Simulation summary

monoclinic CaIn₂SnTe₄ (space group P2/m, no. 10)
functional: r²SCAN+rVV10
Ca phonon band center: 160 cm⁻¹
In phonon band center: 74 cm⁻¹
Sn phonon band center: 72 cm⁻¹
Te phonon band center: 81 cm⁻¹

tetragonal AgPN₂ (space group I4̄2d, no. 122), negative charge carriers (e⁻)
functional: HSE06 + SOC
maximum PF/τ at 300 K: 2.9 ×10¹⁰ W/(m K² s)
maximum PF/τ at 600 K: 7.9 ×10¹⁰ W/(m K² s)
maximum PF/τ at 900 K: 14 ×10¹⁰ W/(m K² s)

monoclinic Ag₂Cu₂TeO₆ (space group C2/m, no. 12)
functional: r²SCAN and HSE06
electronic dielectric constant: 4.05
vibrational part of the static dielectric constant: 5.30
index of refraction: 2.01
birefringence δ: 0.156
reflectance R (hν < E_g): 0.113
α_e: 18.2 Å³ per formula unit

tetragonal BaPdSn₃ (space group I4mm, no. 107)
functional: DFT-r2SCAN
(1/ρ)(dρ/dT) at 300 K: 0.35 % per K
electrical resistivity at 77 K: 4.1 μΩ-cm
300 K resistivity of a 8 nm line along the most conductive of the three axes: 37 μΩ-cm
current-weighted MFP at 300 K: 11 nm
Drude relaxation time at 300 K: 12 fs
κ_e (Wiedemann–Franz, 300 K): 37 W m-1 K-1

rhombohedral Cs₂Ti(IO₃)₆ (space group R3̄, no. 148)
functional: DFT-r2SCAN
remark: without LO-TO splitting
ω_max(Γ): 860 cm⁻¹

SmIrSi3 (space group I4mm), holes
functional: r²SCAN + SOC
remark: The undoped crystal's own electrons and holes change the coefficient by 10 μV/K or more up to 10²¹ per cm³ at 300 K, up to 10²¹ at 600 K and up to 10²¹ at 900 K, and the second set's often at heavier doping and lower temperature too. Those values hang on the overlap, and on giving electrons and holes the same relaxation time. In the DFT code and without spin-orbit coupling, HSE06 gives these bands no gap
S (300 K, doping 1e+18 cm⁻³): 2 uV/K
S (300 K, doping 1e+19 cm⁻³): 2 uV/K
S (300 K, doping 1e+20 cm⁻³): 2 uV/K
S (300 K, doping 1e+21 cm⁻³): 4 uV/K

orthorhombic NaP (space group P2₁2₁2₁, no. 19)
functional: DFT-r2SCAN
electronic dielectric constant: 7.00
vibrational part of the static dielectric constant: 5.81
index of refraction: 2.65
birefringence δ: 0.566
reflectance R (hν < E_g): 0.204
α_e: 6.77 Å³ per formula unit

tetragonal PbTiO₃
functional: DFT-r2SCAN
remark: signs depend on the cell's orientation
electro-optical coefficient r51: 15.4 pm/V
electro-optical coefficient r13: 7.83 pm/V
electro-optical coefficient r33: 2.78 pm/V

orthorhombic NbTe₃ (space group Cmcm, no. 63)
functional: PBEsol + SOC
(1/ρ)(dρ/dT) at 300 K: 0.35 % per K
electrical resistivity at 77 K: 10 μΩ-cm
300 K resistivity of a 8 nm line along the most conductive of the three axes: 37 μΩ-cm
current-weighted MFP at 300 K: 4.9 nm
Drude relaxation time at 300 K: 10 fs
κ_e (Wiedemann–Franz, 300 K): 13 W m-1 K-1

tolovkite (IrSbS) (space group P2₁3, no. 198)
functional: DFT-r2SCAN
avg. on-site spring constant k of Ir: 282 N/m
avg. on-site spring constant k of Sb: 253 N/m
avg. on-site spring constant k of S: 186 N/m

trigonal MgCO₃ (space group P321, no. 150)
functional: DFT-r2SCAN
Mg phonon band center: 301 cm⁻¹
C phonon band center: 1036 cm⁻¹
O phonon band center: 545 cm⁻¹

monoclinic In₃AsS₃ (space group Cm, no. 8)
functional: r²SCAN+rVV10
remark: without LO-TO splitting
ω_max(Γ): 344 cm⁻¹